DFT results

| formula | system | theory | remark | result |
|---|---|---|---|---|
| H-terminated Si(100)-(2×1) with one H per dimer atom | reaction Si-H* + AlMe2(OiPr) → Si-AlMe(OiPr)* + CH4 (ligand exchange on a hydrogen-ended surface), surface cell area 1.18 nm² | RPBE//r2SCAN+rVV10 | not checked against measurements | binding energy before reaction (negative if bound) 0.44 eV; energy change on going from the separated reactants to the separated products -0.33 eV; reaction energy ΔE, separated reactants → adsorbed products (before desorption) -0.14 eV; product desorption energy -0.20 eV |
| amorphous SiO2 with 4.1 F per nm² | etch step (*O)2SiF2 + H2O(g) → (*O)SiF2(OH) + *OH (H2O breaking the Si-O back bond), at the Si that starts bonded to F at 1.56, F at 1.58, O at 1.60 and O at 1.61 Å, whose 1.61 Å bond breaks, 1.45 nm² cell | HSE06-D3(BJ)//r2SCAN+rVV10 with a CCSD(T) cluster correction | not checked against measurements; one patch of a glass that a learned potential made; one site of one small amorphous model; the surface is metastable, as it has a lower form | binding energy of the reactant to the surface (negative if bound) -0.28 eV; ΔE (separated reactants → product) -0.01 eV |